Calculated properties

CuCr2O5 (space group C2/c) by r²SCAN+U => log moment slope with log volume 0.75, hydrostatic bulk modulus 171 GPa
Ag6SnSb (space group Pmm2), 121Sb Mössbauer spectrum by DFT (r2SCAN) => isomer shift against InSb (Sb) -1.53 mm/s, quadrupole coupling (Sb) 1.34 mm/s, field gradient Vzz (Sb) -3.05 ×10²¹ V/m², field gradient's asymmetry (Sb) 0.11
FeNi₄Zr (space group F4̄3m, #216) by DFT (r2SCAN) => magnetisation 0.65 T, spin polarisation at Fermi level -32 %
As₂Pd₈S (space group C2/m, #12) by DFT (r2SCAN) => interband ε2 (3 eV) 13, interband ε2 (5 eV) 6.2